DFT results

* Si₀.₅Ge₀.₅(100)-(2×1) with one H per dimer atom, etch step (*Ge)2(*SiH)GeH + HF(g) + HF(g) → (*Ge)2(*SiH)GeF + HF(g) + H2(g) (HF replacing H, with a second HF as the proton's relay), lateral cell area of 1.22 nm²: rev-vdW-DF2//r²SCAN+rVV10 (remark: r2SCAN+rVV10 missed its lab check on barriers; one random arrangement of the alloy) activation barrier (from the adsorbed state) 0.88 eV, transition-state energy (relative to the separated reactants) 0.37 eV, reverse barrier (from an intermediate) 1.32 eV
* α-cristobalite SiO₂(101) with single silanols (one OH per surface Si) at 4.9 per nm², reaction O-WF5* + BEt3 → O-WEtF4* + BEt2F (ligand swap with a co-reactant; following O-H* + WF6 → O-WF5* + HF; the grafted W is bonded to one O of the surface), 1.63 nm² slab cell: RPBE//r²SCAN+rVV10 (remark: not checked against measurements) activation barrier (from the adsorbed state) 1.84 eV, transition-state energy (relative to the separated reactants) 2.30 eV, reverse barrier (from the adsorbed products) 1.26 eV, overall barrier (largest rise from any state to a later one, desorption included) 2.30 eV
* clean C54-TiSi₂(001), reaction Ru(chd)(CO)3 → Ru(chd)(CO)2* + CO* (with further changes of bonds; Ru(chd)(CO)3 = tricarbonyl(1,3-cyclohexadiene)ruthenium), lateral cell area: 1.57 nm²: r²SCAN+rVV10 (remark: this method missed its lab check on barriers; includes a rearrangement of the surface; other bonds change too; the adsorbed molecule has a nearly broken bond; the slab has a lower form) activation barrier (from the adsorbed state) 0.74 eV
* clean (110) surface of Mo, reaction N2H4 → NHNH2* + H* (dissociative adsorption), 1.12 nm² slab cell: RPBE//r²SCAN+rVV10 (remark: r2SCAN+rVV10 missed its lab check on barriers) activation barrier (from the adsorbed state) 0.70 eV, transition-state energy (relative to the separated reactants) -0.22 eV, reverse barrier 1.80 eV
* TiN(111) terminated by a full O overlayer where the next N plane would sit, with one H per three O, reaction O-H* + SiMe2(NMe2)2 → O-SiMe2(NMe2)* + HNMe2 (SiMe2(NMe2)2 = bis(dimethylamino)dimethylsilane), lateral cell area: 0.93 nm²: rev-vdW-DF2//r²SCAN+rVV10 (remark: r2SCAN+rVV10 missed its lab check on barriers; from a constrained structure, not a true saddle) activation barrier (from the adsorbed state) 1.43 eV, transition-state energy (relative to the separated reactants) 0.35 eV
* hydrogen-terminated silicon (111) with one Si-H bond per top-layer atom, etch step (*Si)SiI3 → *SiI + SiI2(g) (SiI2 leaving), periodic slab with a lateral area of 1.15 nm²: rev-vdW-DF2//r²SCAN+rVV10 (remark: r2SCAN+rVV10 missed its lab check on barriers) activation barrier 1.26 eV, overall barrier (largest rise from any state to a later one, desorption included) 1.40 eV
* amorphous Si2N2O with 1.7 NH2, 3.4 OH and 3.4 NH per nm², reaction N-H* + Si3H8 → N-SiH(SiH3)2* + H2, 1.18 nm² cell: r²SCAN+rVV10 (remark: this method missed its lab check on barriers; its edge-sharing tetrahedra may be unusually reactive; one patch of a glass that a learned potential made; the slab has a lower form) activation barrier (from the adsorbed state) 1.65 eV, transition-state energy (relative to the separated reactants) 1.07 eV
* clean GaP(110), reaction Zn (adatom) + Ga (top layer) → Zn (top layer) + Ga (adatom) (an adatom's exchange into the top layer), 1.25 nm² cell: RPBE//r²SCAN+rVV10 (remark: not checked against measurements) activation barrier 1.30 eV, reverse barrier (from an intermediate) 1.35 eV